Calculated properties

PBE run on hexagonal SnNi₃Mo₂ (space group #194) finished: net magnetic moment μ = 0.09 μ_B/atom
BLYP run on monoclinic Ni₂PdPt (space group #12), +2% uniaxial strain parallel to [100] finished: net magnetic moment μ = 0.53 μ_B/atom
PBE+U run on tetragonal Zn₅Eu₂Si₃ (space group #99) finished: net magnetic moment μ = 1.41 μ_B/atom
LDA run on MnFeNi2P2 (space group Pmn21), +1% uniaxial strain along [100] finished: net magnetic moment μ = 0.55 μ_B/atom
LAK run on monoclinic Cr₃MoO₈ (space group #10), -2.4% [001] uniaxial strain, lateral dimensions fixed finished: net magnetic moment μ = 0.62 μ_B/atom
SCAN run on hexagonal NiPtMn₂Sb₂ (space group #189) finished: net magnetic moment μ = 1.35 μ_B/atom
r²SCAN run on calcite-type NiCO₃, ferromagnetic configuration finished: net magnetic moment μ = 0.40 μ_B/atom
PBEsol run on Ca2MnVO6 (space group P4/mmm) finished: net magnetic moment μ = 0.28 μ_B/atom
PBE+U run on triclinic Zr₂NiKF₁₁ (space group #2) finished: net magnetic moment μ = 0.13 μ_B/atom
LDA run on FeCo7 (space group P4/mmm) finished: net magnetic moment μ = 1.69 μ_B/atom
PBE run on hexagonal Gd₂SSe₂ (space group #187) finished: net magnetic moment μ = 2.80 μ_B/atom
r2SCAN+rVV10 run on trigonal NbHf₄CrN₆ (space group #164) finished: net magnetic moment μ = 0.16 μ_B/atom